Computed values

HSE06 (relaxed in HSE06) run on fluorine substituting for oxygen in amorphous InGaZnO4 with a low density of 4.75 g/cm³, mean over sites (remark: a learned potential made the glass; not checked against measurements; some of its traps are shallow in r2SCAN, and may ionise in a larger cell) finished: (1+/1-) charge transition level below the CBM = -0.25 eV